First-principles data

We ran r²SCAN+rVV10//rev-vdW-DF2 on the reaction H2O2* → 2 OH* on Mo(110) precovered with 2.3 (EtCp) per nm² (1.75 nm² cell) (remark: the same calculation in rev-vdW-DF2 missed its lab check on clean surfaces' barriers; an adsorbed state may be short-lived; no saddle, as the path falls straight to the products; the top lies below the separated reactants or products) and found that its peak energy of the proposed reaction pathway with respect to the adsorbed reactant is -0.01 eV.
We ran rev-vdW-DF2 on the reaction Ru(dmbd)(CO)3* → Ru(CO)3* + dmbd* on Al-terminated RuAl(100) precovered with 22.3 Ru per nm² (1.61 nm² cell, dmbd: 2,3-dimethylbutadiene) (remark: this method missed its lab check on clean surfaces' barriers; an adsorbed state may be short-lived; it may split as it lands; the surface itself rearranges; the layer rearranges into a higher form than its reference, and a lower one may exist; the search may have missed a lower arrangement of the layer; no saddle was found on the path) and found that its peak energy of the proposed reaction pathway with respect to the adsorbed reactant is 0.14 eV.
We ran RPBE//rev-vdW-DF2 on the reaction SiBr3N(CH3)2* → SiBr2N(CH3)2* + Br* on Si/Ti-terminated C54-TiSi2(131) (axes a < b < c) (remark: no saddle was found on the path) and found that its peak energy of the proposed reaction pathway with respect to the adsorbed reactant is 0.37 eV and its maximum energy along the proposed reaction path, relative to the gas-phase reactant is 0.33 eV.
We ran r²SCAN+rVV10//rev-vdW-DF2 on the reaction SiHCl₃* → SiCl₃* + H* on Si-terminated NiSi₂(111) precovered with 5.2 CH₂CHCH₂ per nm² (A = 1.15 nm²) (remark: the same calculation in rev-vdW-DF2 missed its lab check on clean surfaces' barriers; the surface itself rearranges; the layer has a lower arrangement that the search missed; the search may have missed a lower arrangement of the layer; no saddle was found on the path) and found that its peak energy of the proposed reaction pathway with respect to the adsorbed reactant is 1.09 eV.
We ran rev-vdW-DF2 on Si₃H₈* dissociating into SiH₃SiH₂SiH₂* and H* on Ni/Si-terminated NiSi (111) precovered with 1.9 1-dimethylamino-2-propoxide per square nanometre (1.54 nm² cell, dmap: 1-dimethylamino-2-propoxide) (remark: this method missed its lab check on clean surfaces' barriers; an adsorbed state may be short-lived; it may split as it lands; the layer has a lower arrangement that the search missed; getting through the layer probably has a higher barrier; no saddle, as the path falls straight to the products) and found that its peak energy of the proposed reaction pathway with respect to the adsorbed reactant is 0.14 eV.
When the reaction Mo(NH3)P* → Mo(NH3)* + P* on Mo/N-terminated β-Mo2N(001) is calculated with RPBE//rev-vdW-DF2 (remark: an earlier saddle may be higher; no saddle was found on the path), the peak energy of the proposed reaction pathway with respect to the adsorbed reactant is 0.47 eV.
When the reaction Ni(tmeda)Cl2* → NiCl2* + tmeda* on Al-terminated Ni2Al3(10-11) (tmeda: tetramethylethylenediamine) is calculated with optB88-vdW//rev-vdW-DF2 (remark: the same calculation in rev-vdW-DF2 missed its lab check; it probably has a faster way to split; no saddle, and the path may rise further), the peak energy of the proposed reaction pathway with respect to the adsorbed reactant is 0.36 eV and the maximum energy along the proposed reaction path, relative to the gas-phase reactant is -4.67 eV.
When the reaction Cu(hfac)(vtms)* → Cu(hfac)* + vtms* on Al-terminated θ-CuAl2(001) precovered with 5.5 C2H5 per nm² (1.83 nm² cell, hfac: hexafluoroacetylacetonate, vtms: vinyltrimethylsilane, SiC5H12) is calculated with RPBE//rev-vdW-DF2 (remark: the surface itself rearranges; it may split as it lands; no saddle was found on the path; the reactant is unbound in this method, so this means little), the peak energy of the proposed reaction pathway with respect to the adsorbed reactant is 1.38 eV.
We ran r²SCAN+rVV10//rev-vdW-DF2 on the elementary step SiH₃N(CH₃)₂* → N(CH₃)₂* + SiH₃* over the Si termination of CoSi₂(111) in the presence of preadsorbed chlorine (9.0 atoms/nm²) (A = 1.12 nm²) (remark: the same calculation in rev-vdW-DF2 missed its lab check on clean surfaces' barriers; the surface itself rearranges; the layer rearranges into a higher form than its reference, and a lower one may exist; may include a further rebuilding of the surface; a lower path may have been missed; no saddle, and the path may rise further) and found that its peak energy of the proposed reaction pathway with respect to the adsorbed reactant is 2.93 eV and its maximum energy along the proposed reaction path, relative to the gas-phase reactant is 2.52 eV.
We ran optB88-vdW//rev-vdW-DF2 on Co(CO)₃(NO)* ⟶ Co(CO)₂(NO)* + CO* on Al/Co-terminated CoAl(110) with a prior CO areal density of 4.4 per nm² (A = 0.91 nm²) (remark: the same calculation in rev-vdW-DF2 missed its lab check on clean surfaces' barriers; no saddle was found on the path) and found that its peak energy of the proposed reaction pathway with respect to the adsorbed reactant is 0.00 eV, its maximum energy along the proposed reaction path, relative to the gas-phase reactant is -2.62 eV and its highest energy along the proposed pathway minus the clean-surface value, both relative to the gas phase is 0.03 eV.